{"formula": "Li2BaSnTe4", "sg": "I-42m", "xc": "HSE06 hybrid DFT", "computed band gap [eV]": 1.3}
{"formula": "wurtzite-derived Mg2SbN3", "sg": "Cmc21", "xc": "r2SCAN meta-GGA", "density [g/cm³]": 4.35, "energy above competing phases [meV/atom]": -14, "cohesive energy [eV/atom]": 3.92}